DFT results

half-Heusler HoNiSb
functional: r2SCAN+D4
remark: 4f levels left out
calculated minimum direct band gap: 1.34 eV

D-type Er2S3, single point on the r2SCAN geometry
functional: r2SCANh
remark: 4f levels left out
calculated minimum direct band gap: 2.37 eV
experiment: band gap = 2.58 eV (monoclinic, single crystal)